r2SCAN+D3(BJ) run on cinnabar-type HgSe [P3_221], keeping the HgS lattice (remark: doubtful) finished: hole mass (harmonic mean over directions) = 0.752 m_e [experiment: unstrained HgSe (zinc blende, F-43m): hole mass 0.78 m_e]
PBEsol+SOC run on PuNTe [P4/nmm] finished: net magnetic moment = 1.02 μB per atom
PBEsol run on RuFeNi4 intermetallic [Pmmm] finished: density of states within about 0.2 eV of the Fermi level = 1.028 states/eV per atom, spin polarisation near the Fermi level = 1.48 %, largest spin moment on one atom = 2.682 μB
TASK run on Rb2Ga2As2O [C2/m] finished: mean electron effective mass = 0.31 electron masses
LDA run on CuSr2SeO6 [I4/m] (remark: doubtful: the run may have ended in a false, metastable or unconverged electronic or spin state) finished: net magnetic moment = 0.00 μB per atom
r2SCAN run on Pu2Rh2In intermetallic [P4/mbm], +2.4% axial strain along [100] at fixed cross-section finished: density of states within about 0.2 eV of the Fermi level = 1.341 states/eV per atom, spin polarisation near the Fermi level = 70.37 %, largest spin moment on one atom = 4.968 μB
HSE06 run on TlScSe2O8 [P-3m1], keeping the ScTlS2O8 lattice finished: theoretical smallest direct gap = 5.781 eV
v2-sregTM run on Mo3NbS4Se4 [P-6m2] finished: density of states within about 0.4 eV of the Fermi level = 0.220 states/eV per atom
HSE06 run on NaLa2TlTe4 (sodium lanthanum thallium telluride) [P2/m] finished: volume = 36.8 Å³ per atom
HSE06 run on Al2Cu2Se2TeS [P1] finished: theoretical band gap = 2.18 eV
CHGNet 0.3.0 (machine-learned potential) run on β1-Cu3Al [Fm-3m], +1% uniaxial strain along [111] finished: energy relative to the unstrained cell = 0.562 meV/atom, uniaxial stress, positive in tension = 1.482 GPa
HSE06 run on KInO2 [R-3m], on the lattice of AgInO2 finished: theoretical smallest direct gap = 2.764 eV
HSE06 run on LiLuCl4 (lithium lutetium chloride) [I4_1/a], +1.2% biaxial strain parallel to (100) finished: theoretical smallest direct gap = 6.283 eV
PBEsol run on KLaTi2O6 (potassium lanthanum titanium oxide) [Amm2] (remark: doubtful) finished: mean electron effective mass = 0.60 electron masses
SevenNet-0 (machine-learned potential) run on ZrNiCuSi2 (zirconium nickel copper silicide) [I-4m2] finished: lowest optical phonon at the zone centre (negative if imaginary) = 117.2 cm⁻¹
r2SCAN+D3(BJ) run on Ta2HfS2Se4 [P3m1], +4.5% biaxial strain parallel to (0001) finished: volume = 24.6 Å³ per atom